First-principles data

crystal & system & functional & remark & result \\
\hline
a 4-atom Re cluster on α-cristobalite SiO2(101) with 2.4 OSiMe3 and 2.4 OH per nm² & lowest form found, unreacted with the surface & HSE06+D3(BJ)//r²SCAN+rVV10 & the same calculation in r2SCAN+rVV10 missed its lab check; may include a change of the surface itself; an atom lies within the surface; rests on an intact structure that is metastable against reacting with the surface & average energy per atom needed to remove all atoms of the cluster from the surface to vacuum as free atoms 3.12 eV; reaction energy for dissociation into adsorbed fragments of 2 and 2 atoms 5.01 eV \\
GaN(10$\bar{1}$0)-supported Nb_6 cluster (bare support) & best structure from the search, no reaction with the substrate & HSE06+D3(BJ)//r²SCAN+rVV10 & the same calculation in r2SCAN+rVV10 missed its lab check; a larger cell may hold a lower, longer shape; rests on an intact structure that is metastable against reacting with the surface; the program warned about an electronic state; the flat form isn't level & average energy per atom needed to remove all atoms of the cluster from the surface to vacuum as free atoms 5.34 eV; reaction energy for dissociation into adsorbed fragments of 4 and 2 atoms 1.49 eV \\
Sb_5 cluster on H-terminated 4H-SiC(0001) (one H per top-layer Si atom) & best structure from the search, no reaction with the substrate & rev-vdW-DF2 & the same calculation in r2SCAN+rVV10 missed its lab check & average energy per atom needed to remove all atoms of the cluster from the surface to vacuum as free atoms 2.37 eV; reaction energy for dissociation into adsorbed fragments of 3 and 2 atoms 2.24 eV \\
a 2-atom Mg cluster on Si(100)-(2×1), with one H on each dimer atom & lowest form found, unreacted with the surface & HSE06+D3(BJ)//r²SCAN+rVV10 & the same calculation in r2SCAN+rVV10 missed its lab check & average energy per atom needed to remove all atoms of the cluster from the surface to vacuum as free atoms 0.58 eV \\
RuAl(110)-supported Nb_5 cluster (bare support) & best structure from the search, no reaction with the substrate & DFT-PBEsol & the same calculation in r2SCAN+rVV10 missed its lab check; the program warned about an electronic state & average energy per atom needed to remove all atoms of the cluster from the surface to vacuum as free atoms 7.25 eV \\
AlN(10$\bar{1}$0)-supported Nb_4 cluster (bare support) & best structure from the search, no reaction with the substrate & DFT-PBEsol & the same calculation in r2SCAN+rVV10 missed its lab check; the program warned about an electronic state; the flat form isn't level & average energy per atom needed to remove all atoms of the cluster from the surface to vacuum as free atoms 5.89 eV \\
Sn_2 cluster on uncovered β-Si$_3$N$_4$(0001) & best structure from the search, no reaction with the substrate & DFT-PBEsol & the same calculation in r2SCAN+rVV10 missed its lab check; the program warned about an electronic state; the surface is metastable, as it has a lower form & average energy per atom needed to remove all atoms of the cluster from the surface to vacuum as free atoms 4.36 eV \\
TiC(100)-supported Nb_4 cluster (bare support) & best structure from the search, no reaction with the substrate & DFT-PBEsol & the same calculation in r2SCAN+rVV10 missed its lab check; the program warned about an electronic state & average energy per atom needed to remove all atoms of the cluster from the surface to vacuum as free atoms 6.52 eV \\
Sn_3 cluster on TiN(111) with F at 100% of the next-layer N sites & best structure from the search, no reaction with the substrate & RPBE & the same calculation in r2SCAN+rVV10 missed its lab check; an idealized termination & average energy per atom needed to remove all atoms of the cluster from the surface to vacuum as free atoms 1.72 eV \\